With HSE06@PBE, we obtain for the (010) surface of Sn2STe in Cm (4.3 Å film) an ionization potential of 5.09 eV.
Calculations on a CuPt-ordered Al0.5Ga0.5As(11-20) slab in R3m (4.0 Å thick layer) with DFT-PBEsol yield an ionization potential of 5.46 eV.
With hybrid DFT (HSE06), we obtain for a beta-NaFeO2-type MgSiN2(010) slab (6.5 Å thick layer) an ionization potential of 6.25 eV.
With DFT (r2SCAN), we obtain for an ordered SnSi1.5Ge0.5C2(11-20) slab in P3m1 (6.9 Å thick layer) an ionization potential of 4.50 eV.
Calculations on a B3 TiC(110) slab (14.9 Å thick layer) with DFT-PBE yield an ionization potential of 3.52 eV.
Calculations on an ordered Si0.5Ge0.5(010) slab in Imm2 (H-passivated thin film, t = 6.5 Å) with SCAN yield an ionization potential of 4.80 eV.
Calculations on a PbS(11-20) slab in P63mc (8.2 Å thick layer) with DFT (r2SCAN) yield an ionization potential of 4.77 eV. In the lab, PbS (Fm-3m) shows an ionisation energy of 5 eV (photoemission threshold).
With DFT-PBE, we obtain for a Zn2CdO3(100) slab in Cmc21 (15.4 Å thick layer) an ionization potential of 6.26 eV.